| Formula | Symmetry | measured | Functional | Result |
|---|---|---|---|---|
| Sr6Sb3As | P21/c | - | r2SCAN+rVV10 | hole mass (at 7° from c) 1.0 m_e; hole mass (along b) 2.7 m_e; hole mass (at 7° from the normal to the bc plane) 3.9 m_e |
| Al3Pu(BO3)4 | C2 | - | DFT-r2SCAN | hole mass (at 15° from [10−1]) 27 m_e |
| CdNi(TeO3)2 | P1 | - | r2SCAN+U | hole mass (at 21° from [110]) 1.3 m_e; hole mass (at 15° from [101]) 1.7 m_e; hole mass (at 28° from [011]) 3.4 m_e |
| Na2CoGa2O6 | C2/m | - | r2SCAN+U | hole mass (along b) 1.4 m_e; hole mass (at 19° from the normal to the ab plane) 3.0 m_e; hole mass (at 19° from a) 13 m_e |
| AgNbO3 | Pbcm | - | DFT-r2SCAN | hole mass (along c) 5.0 m_e; hole mass (along b) 8.2 m_e; hole mass (along a) 9.3 m_e |
| BaSrMgS3 | Pnma | - | r2SCAN+rVV10 | hole mass (along c) 0.80 m_e; hole mass (along a) 1.7 m_e; hole mass (along b) 6.2 m_e |
| WO(PO4) | C2/c | - | r2SCAN+U | hole mass (at 10° from the normal to the bc plane) 2.7 m_e; hole mass (along b) 7.3 m_e; hole mass (at 10° from c) 13 m_e |
| Sr2V(BO3)2 | R-3m | - | r2SCAN+U | hole mass (in the ab plane) 5.0 m_e; hole mass (along c) 5.8 m_e |
| Pt(NO3)2 | P21/c | - | r2SCAN+rVV10 | hole mass (at 5° from c) 2.6 m_e; hole mass (along b) 4.0 m_e; hole mass (at 5° from the normal to the bc plane) 12 m_e |
| CeZr2N4 | R-3m | - | DFT-r2SCAN | hole mass (in the ab plane) 0.73 m_e; hole mass (along c) 0.84 m_e |
| Mn2SCl2 | P-3m1 | - | r2SCAN+rVV10 | hole mass (in the ab plane) 1.2 m_e; hole mass (along c) 31 m_e |
| Rb3CaPb2Cl9 | P-3m1 | - | r2SCAN+rVV10 | hole mass (in the ab plane) 0.78 m_e; hole mass (along c) 0.62 m_e |
| Mg30ZnNbO32 | P4/mmm | - | DFT-r2SCAN | hole mass (along c) 27 m_e |
| C13H14O2S2 | P-1 | - | r2SCAN+rVV10 | hole mass (at 22° from [111]) 9.5 m_e; hole mass (at 5° from [1−11]) 13 m_e; hole mass (at 12° from [10−1]) 21 m_e |
| NH4MnBr3 | P63 | - | r2SCAN+U+rVV10 | hole mass (in the ab plane) 2.9 m_e; hole mass (along c) 21 m_e |
| Tl2TeI2Br4 | I4/m | - | r2SCAN+rVV10 | hole mass (in the ab plane) 2.1 m_e; hole mass (along c) 1.7 m_e |
| wurtzite GaP | - | GaP (F-43m): hole mass 0.67 m_e (300 K); GaP (cubic, F-43m): hole mass 0.6 m_e | DFT-r2SCAN | hole mass (in the ab plane) 0.53 m_e; hole mass (along c) 0.89 m_e |
| SbBO3 | P-1 | - | r2SCAN+rVV10 | hole mass (at 11° from [11−1]) 0.51 m_e; hole mass (at 10° from the normal to the bc plane) 1.2 m_e; hole mass (at 15° from [101]) 2.2 m_e |
| Tl2ZrSeS2 | P21/m | - | r2SCAN+rVV10 | hole mass (at 20° from [10−1]) 0.18 m_e; hole mass (along b) 0.98 m_e; hole mass (at 3° from [101]) 1.0 m_e |
| RbLaHgSe3 | Cmcm | - | r2SCAN+rVV10 | hole mass (along b) 1.3 m_e; hole mass (along a) 1.3 m_e; hole mass (along c) 3.0 m_e |
| Rb3Nd2HoTe6 | C2/m | - | r2SCAN+rVV10 | hole mass (along b) 0.39 m_e; hole mass (along a) 0.39 m_e; hole mass (normal to the ab plane) 2.4 m_e |
| K2VBr2F4 | Fmmm | - | r2SCAN+U | hole mass (along a) 4.6 m_e; hole mass (along b) 5.3 m_e; hole mass (along c) 45 m_e |
| C12H17BO4S | P-1 | - | r2SCAN+rVV10 | hole mass (at 18° from [1−1−1]) 14 m_e; hole mass (at 15° from [110]) 21 m_e; hole mass (at 17° from [1−11]) 33 m_e |
| Sr6SeS5 | C2/m | - | r2SCAN+rVV10 | hole mass (along b) 0.91 m_e; hole mass (at 13° from the normal to the bc plane) 0.93 m_e; hole mass (at 13° from c) 0.94 m_e |
| C10H11N3O2 | P-1 | - | r2SCAN+rVV10 | hole mass (at 6° from [10−1]) 1.7 m_e; hole mass (at 17° from [101]) 3.4 m_e; hole mass (at 3° from the normal to the ac plane) 34 m_e |
| Li3BS3 | Pnma | - | DFT-r2SCAN | hole mass (along b) 1.3 m_e; hole mass (along c) 1.3 m_e; hole mass (along a) 8.9 m_e |
| C9H12CuN2O7 | P-1 | - | r2SCAN+rVV10 | hole mass (at 8° from b) 24 m_e |
| Sr2TeO5 | Cmcm | - | DFT-r2SCAN | hole mass (along a) 2.4 m_e; hole mass (along c) 17 m_e |
| CsZnInCl4 | P21/m | - | r2SCAN+rVV10 | hole mass (along a) 0.60 m_e; hole mass (normal to the ab plane) 7.0 m_e; hole mass (along b) 11 m_e |
| KLi2BN2 | I4/mmm | - | DFT-r2SCAN | hole mass (in the ab plane) 2.6 m_e; hole mass (along c) 0.65 m_e |
| PaFeH6 | R-3m | - | DFT-r2SCAN | hole mass (in the ab plane) 8.5 m_e; hole mass (along c) 8.3 m_e |
| C16H11BrN2O3 | P-1 | - | r2SCAN+rVV10 | hole mass (at 16° from b) 2.9 m_e; hole mass (at 14° from the normal to the ab plane) 3.4 m_e; hole mass (at 18° from the normal to the bc plane) 9.2 m_e |